Calculated properties

Within r²SCAN+rVV10, the etch step (*Si)2SiCl2 + Cl(g) → (*Si)SiCl3 + *Si• (Cl• breaking the Si-Si back bond; once the site has reacted with 1 Cl2) on Si(100)-(2×1) passivated with one Cl per dimer atom (two per dimer) (in-plane supercell area: 1.18 nm2) (remark: not checked against measurements; includes the strain of a crowded layer; the path was followed in a higher electronic state; without the halogen atom's spin-orbit coupling) is found to have a reaction energy from the separated reactants to the product of -2.63 eV.
rhombohedral NbLiO3 (#161) (LiNbO3 structure, under uniaxial compressive stress along [0001]) was studied in r²SCAN (remark: past the first instability in r2SCAN), where its volumetric strain (expansion positive) under 18% compressive strain equals -9.6 %, its volumetric strain (expansion positive) under 20% compressive strain equals -11.1 %, its volumetric strain (expansion positive) under 22% compressive strain equals -13.1 %, its volumetric strain (expansion positive) under 24% compressive strain equals -15.4 %, its volumetric strain (expansion positive) under 26% compressive strain equals -17.8 % and its volumetric strain (expansion positive) under 26.5% compressive strain equals -18.4 %.
I⁻ formation via the gas-phase ion-pair process ReI + e → I⁻ + Re⁺ + e was studied in CCSD(T)//ωB97X-D3(BJ) (remark: not checked against measurements; a ground state's spin is unsure), where its thermochemical reaction threshold ΔE(0 K) equals 6.66 eV.
Within r²SCAN+rVV10//rev-vdW-DF2, Ta((CH3)3CN)(CH3NCH2)(N(CH3)2)2 adsorbed on Al-terminated Al3Ta(110) (remark: the same calculation in rev-vdW-DF2 missed its lab check) is found to have an E_form using solid Ta and CH4, NH3 and H2 gases as references of 6.12 eV.
The reaction O-H* + AlMe2(OiPr) → O-AlMe(OiPr)* + CH4 (AlMe2(OiPr) = isopropoxodimethylaluminium) at a full inhibitor layer of bis(dimethylamino)dimethylsilane (bound by SiMe2(NMe2)2 + H* → SiC4H12N* + C2H7N; 1.8 per nm²) on amorphous Al2O3 film surface with an areal OH density of 7.2/nm² (1.11 nm² periodic slab model) was studied in r²SCAN+rVV10 (remark: one patch of a glass that a learned potential made; the slab has a lower form), where its Bader partial charge on the reacting O atom in the transition-state structure equals -1.56 e, its Bader partial charge on the reacting H atom in the transition-state structure equals 0.53 e, its Bader partial charge on the reacting Al atom in the transition-state structure equals 2.50 e and its Bader partial charge on the reacting C atom in the transition-state structure equals -0.58 e.
Si incorporated on the Ga sublattice paired with a missing N atom (Si_Ga–V_N) in GaN (spin state with total moment 1 μB for defect charge +3 and 0 μB for defect charge +2, metastable form of the defect at charge +2) was studied in r²SCAN + one-dimensional multiphonon theory with HSE06 coupling (remark: one charge is never the lowest (negative U); the pair isn't bound at some charges; one charge would lose its carrier to a band; other routes probably dominate; such values missed their lab check badly, and real capture can be far faster), where its electron capture cross-section σ_n at 300 K via direct multiphonon emission, defect charge q = +3 before capture equals 1e-19 cm².
RuF2_ads → RuF_ads + F_ads on aluminum-terminated RuAl(100) was studied in harmonic transition-state theory on r²SCAN+rVV10//rev-vdW-DF2 (remark: the same calculation in rev-vdW-DF2 missed its lab check on barriers; the barrier may be too low, as DFT didn't follow the whole path; an earlier saddle may be higher), where its log10 k_f(200 °C) in s⁻¹ equals 10.6, its log10 k_f(300 °C) in s⁻¹ equals 11.1, its log10 k_f(400 °C) in s⁻¹ equals 11.4 and its log10 of the backward rate constant in site⁻¹ s⁻¹ at 300 °C and unit coverages equals 9.8.
Within r²SCAN, a Zn atom (bonded to 4 O; 2.85 Å from the defect) at interstitial H (charge +1; as a hydroxyl; nearest metals Ga at 2.4 Å, Ga at 2.5 Å, Zn at 2.9 Å, Zn at 3.1 Å and Ga at 3.2 Å) in amorphous InGaZnO4 with a low mass density of 5.24 g cm⁻³ (remark: not checked against measurements; a learned potential made the glass; without the cell's charged background, about 0.2 eV higher per unit of positive charge; with the core hole its sign may differ) is found to have an initial-state Zn 1s core-level shift (CLS) from the mean Zn binding energy in the defect-free film of -0.09 eV and a ΔE_B(Zn 1s, initial state) with respect to the same site in the defect-free cell of -0.01 eV.
Within HSE06 ΔSCF on r²SCAN+rVV10 geometries, a Sn atom (in C6H18N3O3Sn; bonded to 3 N, and to O of the surface) of the adsorbed product of the step O-Sn(NMe2)3* + O3 → O-Sn(NMe2)2(NMeCH2-OOOH)* (earlier: Sn(NMe2)4 binds at O-H and loses NMe2 as HNMe2) on α-cristobalite SiO2(101) with 4.9 single silanols per nm² (coverage 0.61 per nm²) (remark: not checked against measurements; the product may have lower forms) is found to have a core-level Sn 3d5/2 binding-energy shift (relative to Sn bonded to 4 N in gaseous Sn(NMe2)4) of 1.38 eV.
Within r²SCAN+rVV10, an unsupported w-AlN(10-10) film (P6_3mc, 6 cation layers) ((2×1) surface cell of 31 Å², 2 HF adsorbed per side) (remark: not checked against measurements) is found to have a surface energy per unit area (mean of both faces, relative to the crystal and free HF at 0 K) of -1.22 J/m^2, an energy above the bulk hexagonal wurtzite phase (P63mc) plus free HF at 0 K of -195.7 meV per cation and an adsorption energy per HF relative to the bare film (negative if favorable) of -3.717 eV.
Within r²SCAN, Si at the coincidence interface of Rh(111) with bcc Ta(110) (one solute atom per 0.75 nm², matched at 6:5 surface cells, rotated by 19.5°, Ta strained by -0.4% and -2.4%) (remark: not checked against measurements; an idealized interface, with no sites tried inside the Ta; the host has moments that may be an artifact; the conductor would break within itself first) is found to have a solute energy on the Ta cleavage surface minus that on a substitutional site in bulk Rh (negative means segregation) of 0.75 eV.
An O atom (bonded to 1 Ga and 2 Zn; to 1 In, 1 Ga and 2 Zn without the defect; 3.62 Å from the defect) at an O vacancy holding one H (charge +1; as H on metal; the missing O was bonded to 2 In and 1 Ga; nearest metals In at 2.1 Å, In at 2.4 Å, Zn at 2.6 Å, Ga at 2.7 Å and Zn at 3.1 Å) in amorphous phase of In-Ga-Zn-O with 2:1:1 cation stoichiometry was studied in LAK on r²SCAN geometries (remark: such values missed their lab check; a learned potential made the glass), where its oxygen-17 quadrupolar coupling C_Q equals -3.67 MHz.